First-principles data

DFT (LDA) gives neutral vanadium on the Zr site in Mn₄VZr in F4̄3m, #216 (24-atom cell, from the pure elements) (remark: doubtful: it includes the strain energy of another functional's geometry) a defect formation energy of 1.6 eV.

r2SCAN+D3(BJ)-ATM predicts that neutral V_Sc (site 2 of 2) in Ga₂In₃Sc₃N₈ in P2/m, #10 (32-atom cell, from the pure elements) has a defect formation energy of 8.5 eV.

DFT-PBEsol gives neutral V_Mn in L21 GaMnCo₂ (32-atom cell) a mean radial shift ⟨Δr⟩ of the defect's first neighbours (negative if inward) of 0.003 Å and a displacement d_max of the most displaced host atom of 0.021 Å.

DFT-r2SCAN gives MgCaS₂O₈ in P3̄m1, #164 (remark: doubtful) an orientationally averaged effective hole mass (harmonic average) of 2.603 mₑ.

MACE-MPA-0 (machine-learned potential) gives In₅AlGa₆Zn₄ in C2/m, #12 a highest phonon frequency at q = 0 for the cell used in the calculation of 146.0 cm⁻¹.

DFT-PBEsol predicts that neutral V_Nb in ScSi₂NbO₈ in I4̄, #82 (48-atom cell, from the pure elements) has a defect formation energy of 16.7 eV.

DFT-r2SCAN predicts that AlMoV₂ in P4₂/mmc, #131 has an a of 4.792 Å and a c lattice constant of 4.944 Å.

SevenNet-l3i5 (machine-learned potential) gives NiCa₆Sb₂ in P6̄2m, #189 a cell volume per atom of 30 A^3/atom.

DFT-HSE06 gives Zr_Ta in CuTa₃ in Pm3̄n, #223 (1 in 24) a substitution energy of -0.1 eV.

DFT-HSE06 gives neutral Hᵢ in Zn₂Cu₂Ca₃P₄ in P3̄m1, #164 (44-atom cell, from the pure elements) (remark: doubtful: it includes the strain energy of another functional's geometry) a defect formation energy of 1.1 eV.

r2SCAN+SOC predicts that Pt₅B₂ in P1̄, #2 has a D(E) averaged from about 0.4 eV below to about 0.4 eV above EF of 0.380 states/eV per atom.

PBEsol+U predicts that the (100) Rh₂PrSi₂ surface in I4/mmm, #139 (4.0 Å film) has a D(E) averaged from about 0.2 eV below to about 0.2 eV above EF of 0.729 states/eV per atom, a spin polarization around the Fermi energy of 10.75 % and a largest single-site spin moment (m_max) of 1.959 μB.

DFT-PBEsol gives Co_Ag in AgY₂NaSe₄ in P2/m, #10 (1 in 4) a calculated largest gap near EF of 0.611 eV and a calculated HOMO-LUMO gap of 0.611 eV.

optB86b-vdW gives neutral Vac_V (site 2 of 2) in V₂NbTa₃C₆ in P4mm, #99 (48-atom cell, from the pure elements) (remark: doubtful: it includes the strain energy of another functional's geometry) a defect formation energy of 4.2 eV.

DFT-PBEsol predicts that the (0001) surface of Au3Ag in P63/mmc (9.6 Å film) has a work function Φ of 5.1 eV.

DFT-PBEsol gives Ce_La in monoclinic TaLaO₄ (1 in 4) an a of 7.623 Å, a lattice parameter b of 5.502 Å, a c lattice constant of 7.771 Å, a mean distance between the dopant and its 8 nearest neighbours of 2.488 Å and a relative change in mean atomic volume of -0.622 %.

DFT-PBEsol gives ordered Ge₁.₂₅Si₁.₇₅C in P1, #1 a D(E) averaged from about 0.4 eV below to about 0.4 eV above EF of 0.144 states/eV per atom.

DFT-PBEsol gives S_Cl in NaCl in Immm, #71 (under +0.75% of biaxial strain in the (110) plane, 1 in 16) a calculated largest gap near EF of 3.604 eV and a calculated HOMO-LUMO gap of 0.265 eV. Measurements on undoped NaCl (Fm-3m) find a band gap of 8.97 eV.

MACE-MPA-0 (machine-learned potential) predicts that CoAlIr₄Pt₆ in Amm2, #38 (remark: not the ground state) has a cell volume per atom of 15 A^3/atom.

TPSS predicts that W4Mo5 in I4/mmm has a D(E) averaged from about 0.4 eV below to about 0.4 eV above EF of 0.587 states/eV per atom.

MACE-MPA-0 (machine-learned potential) predicts that Cu₇Pt₅ in Cmmm, #65 has a ΔEf of -0.1 eV/atom.

MACE-MPA-0+D3(BJ) (machine-learned potential) predicts that SnHg₂GeAs₂P₂ in C2, #5 has a ΔEf of 0.1 eV/atom.

DFT-HSE06 gives the (100) CoBaSi₂ surface in Pmmn, #59 (9.7 Å film) a calculated energy gap of 0.0 eV.

DFT-HSE06 predicts that the (112̄0) BiInTe₂ surface in R3m, #160 (6.6 Å film) has a mean nearest-neighbor separation of 2.947 Å, an extent of the slab's atomic coordinates along the surface normal of 4.579 Å and a shortest nearest-neighbor distance of 2.841 Å.